DFT results

compound  symmetry  theory  remark  excess enthalpy over a mechanical mixture of P3m1 In$_3$GaTeSe$_3$ and P3m1 In$_3$AlTeSe$_3$ [meV/atom]
trigonal In$_9$AlGa$_2$Te$_3$Se$_9$  P31m  PBE+D3(BJ)  -  -1.454
trigonal In$_9$Al$_2$GaTe$_3$Se$_9$  P31m  PBE0  doubtful: it includes the strain energy of another functional's geometry  -0.619